First-principles data

r2SCAN with spin-orbit coupling run on RaZrSe3 in P63/mmc finished: E_inv (r2SCAN, negative for inverted bands) = -0.09 eV
r2SCAN with spin-orbit coupling run on InGe3Te in R-3m finished: E_inv (r2SCAN, negative for inverted bands) = 0.04 eV
r2SCAN with spin-orbit coupling run on AlC2Ca2Li in Ibam, orthorhombic finished: E_inv (r2SCAN, negative for inverted bands) = 0.92 eV
r2SCAN with spin-orbit coupling run on CaGe2S2 in P-3m1, trigonal finished: E_inv (r2SCAN, negative for inverted bands) = -0.18 eV
r2SCAN with spin-orbit coupling run on HgTe in P4_2/mnm, tetragonal finished: E_inv (r2SCAN, negative for inverted bands) = -0.54 eV
r2SCAN with spin-orbit coupling run on PbPo in Fm-3m finished: E_inv (r2SCAN, negative for inverted bands) = -0.46 eV
r2SCAN with spin-orbit coupling run on Ge2SSe in P2_1/m, monoclinic finished: E_inv (r2SCAN, negative for inverted bands) = -0.27 eV
r2SCAN with spin-orbit coupling run on Co3Ge4Si3 in Im-3m, cubic finished: E_inv (r2SCAN, negative for inverted bands) = -0.07 eV
r2SCAN with spin-orbit coupling run on chalcopyrite GeSb2Zn finished: E_inv (r2SCAN, negative for inverted bands) = 0.05 eV
r2SCAN with spin-orbit coupling run on AgCdHg2LiTe4 in P-42m, tetragonal finished: E_inv (r2SCAN, negative for inverted bands) = -0.02 eV
r2SCAN with spin-orbit coupling run on Bi2Te3-type In2Te3 in R-3m finished: E_inv (r2SCAN, negative for inverted bands) = -0.47 eV
r2SCAN with spin-orbit coupling run on LiAlTiSe4 in P2/m finished: E_inv (r2SCAN, negative for inverted bands) = 0.20 eV